Simulation summary

We ran r2SCAN+rVV10 on KPrS2 in R-3m and found that its stiffness coefficient c11 is 93.2 GPa, its stiffness coefficient c12 is 25.7 GPa, its stiffness coefficient c13 is 25.3 GPa, its stiffness coefficient c33 is 64.7 GPa, its stiffness coefficient c44 is 27.9 GPa and its stiffness coefficient c14 is 9.4 GPa.
When Ba2Y2Mn4O11 in Cmmm, no. 65 is calculated with r2SCAN+U, the stiffness coefficient c11 is 267 GPa, the stiffness coefficient c12 is 65.0 GPa, the stiffness coefficient c13 is 120 GPa, the stiffness coefficient c22 is 250 GPa, the stiffness coefficient c23 is 82.3 GPa and the stiffness coefficient c33 is 323 GPa.
When C22H28CoN2O10 in P-1, no. 2 is calculated with r2SCAN+rVV10, the mean Bader atomic volume of nitrogen is 13.2 Å^3, the mean Bader atomic volume of hydrogen is 4.9 Å^3, the mean Bader atomic volume of cobalt is 9.5 Å^3, the mean Bader atomic volume of carbon is 10.0 Å^3 and the mean Bader atomic volume of oxygen is 16.7 Å^3.
When YHfAl in P4/nmm, no. 129 is calculated with r²SCAN, the modulus of rigidity (G) is 35.6 GPa, the elastic modulus (E) is 91.7 GPa, the Poisson coefficient is 0.29, the density is 6.63 g cm⁻³, the bulk modulus is 71.4 GPa and the elastic anisotropy index Aᵁ is 0.81.
When SrLaPd in Cmcm, no. 63 is calculated with r2SCAN+rVV10, the spectral width of the hyperbolic regime is 0.00 eV and the mean imaginary dielectric constant ε₂ due to interband transitions at wavelengths of 800 to 2500 nm is 25.
When Ni8Pd6Cu in P-1, no. 2 is calculated with r²SCAN, the magnetization is 0.50 T and the spin polarisation at the Fermi level is -69 %.
When VMoB3 in Cmcm, no. 63 is calculated with r²SCAN, the stiffness coefficient c11 is 508 GPa, the stiffness coefficient c12 is 193 GPa, the stiffness coefficient c13 is 175 GPa, the stiffness coefficient c22 is 611 GPa, the stiffness coefficient c23 is 137 GPa and the stiffness coefficient c33 is 651 GPa.
We ran r2SCAN+rVV10 on SnTa2Te4 in P21/c and found that its mean Bader atomic volume of tin is 21.4 Å^3, its mean Bader atomic volume of tantalum is 15.6 Å^3 and its mean Bader atomic volume of tellurium is 35.8 Å^3.
We ran r²SCAN on SrGa2TiO6 in C2/c, no. 15 and found that its per-atom electron population of the occupied O(2p) states is 5.0 and its occupied O 2p band centre relative to the VBM is -1.93 eV.
When Nb3Rh2Pd in P4/mmm, no. 123 is calculated with r²SCAN, the unscreened Drude plasma frequency ħω_p is 6.26 eV, the smallest principal Drude plasma energy ħω_p is 5.21 eV, the lowest bulk plasmon energy is 12.10 eV, the quasi-static Q_LSPR (−ε_1/ε_2) at 633 nm is 0.18, the solar absorptance of an opaque sample is 33 % and the luminous transmittance T_lum for a 10 nm thin film is 15 %.
When La3AuIn3Ge2 in P-62m is calculated with r²SCAN, the size of the In NMR quadrupolar coupling C_Q is 122 MHz, the highest In NQR frequency is 19.7 MHz, the principal EFG component V_zz at the Ge site is -14.4 ×10²¹ V/m², the germanium electric field gradient (EFG) asymmetry parameter is 0.00, the size of the Ge NMR quadrupolar coupling C_Q is 68.4 MHz and the highest Ge NQR frequency is 11.4 MHz.
When HfTiNb3 in Cmcm, no. 63 is calculated with r²SCAN, the absolute value of the spin moment μ_S at the Ti site (SOC included) is 0.76 Bohr magnetons.
When Rb3Tl3CuCl8 in C2/m, no. 12 is calculated with r2SCAN+U+rVV10, the energy above the convex hull is 84 meV/atom, the density is 3.99 g cm⁻³ and the SOC-corrected formation energy is -1.404 eV/atom.
When Li2Ag2MgCl6 in C2/m, no. 12 is calculated with HSE06, the calculated E_g is 4.5 eV.
When CaYCu4Si4 in P4/mmm is calculated with r²SCAN, the closest Si–Si contact distance is 2.34 angstrom, the nearest-neighbour Cu–Si distance is 2.38 angstrom, the nearest-neighbour Y–Si distance is 3.05 angstrom and the nearest-neighbour Ca–Si distance is 3.06 angstrom.
When In8Se in I4/mmm, no. 139 is calculated with r²SCAN, the L* (CIELAB colour) is 92, the redness (a*) is -1, the CIELAB yellow-blue coordinate b* is 3 and the metric chroma C*_ab is 3.